First-principles data

[SevenNet-0 (machine-learned potential)] CaCoNiSi2 (space group Imma): formation energy = -0.65 eV per atom
[LDA] NbCo2Si (space group Fm-3m): formation energy = -0.43 eV per atom
[PBEsol+D3] CuBiS2 (space group R-3m) (remark: doubtful: it includes the strain energy of another functional's geometry): formation energy = -0.34 eV per atom [experiment: CuBiS2 (Pnma): formation enthalpy -138.2 kJ/mol, or -0.3581 eV/atom (298 K, EMF)]
[LAK] Sc2Ge2Se7 (space group C2/m) (remark: doubtful: it includes the strain energy of another functional's geometry): formation energy = -0.76 eV per atom
[LDA] NaBaSnNbO6 (space group F-43m) (remark: doubtful: it includes the strain energy of another functional's geometry): formation energy = -2.68 eV per atom
[RPA@r²SCAN] V6NO (space group R-3): formation energy = -0.84 eV per atom
[r²SCAN] Ta2Cr3Fe (space group R-3m) (remark: doubtful): formation energy = 0.05 eV per atom
[OFR2] Sc5In4Ge (space group P4/mmm) (remark: doubtful: it includes the strain energy of another functional's geometry): formation energy = -0.52 eV per atom
[SG4] Cd2Mg3Se5 (space group I-4m2) (remark: doubtful: it includes the strain energy of another functional's geometry): formation energy = -0.89 eV per atom
[r²SCAN] Zn2AlNSe2 (space group Cmc21): formation energy = -0.89 eV per atom
[LDA] B2Al4P3Sb3 (space group P-4m2) (remark: doubtful: it includes the strain energy of another functional's geometry): formation energy = 0.02 eV per atom
[LDA] Ca4ZnTe4S (space group Immm) (remark: doubtful: it includes the strain energy of another functional's geometry): formation energy = -1.48 eV per atom
[PBEsol] NbPdNO (space group P4/nmm): formation energy = -0.49 eV per atom
[r²SCAN] Ni5Sn2 (space group P4/mmm): formation energy = -0.05 eV per atom
[LAK] Na4Li4HfTiO8 (space group P-1) (remark: doubtful: it includes the strain energy of another functional's geometry): formation energy = -2.56 eV per atom
[r²SCAN] Mn3ZnC2 (space group P63/mmc), spins ferromagnetic (remark: doubtful): formation energy = -0.08 eV per atom